Simulation summary

Sc0.75Ti0.25Pd2In [Fm-3m], random alloy
functional: r2SCAN
alloy formation energy relative to the end members: -2.2 meV/atom
ΔH_mix/[x(1 − x)]: -0.047 eV per shared site
crystal density: 9.03 g/cm³
(V − V_Vegard)/V_Vegard: 0.0 %

Hf0.481Ti0.519Se2 [P-3m1, No. 164], substitutionally disordered alloy
functional: r²SCAN+rVV10
alloy formation energy relative to the end members: 12.9 meV/atom
ΔH_mix/[x(1 − x)]: 0.155 eV per shared site
crystal density: 6.29 g/cm³
(V − V_Vegard)/V_Vegard: 0.4 %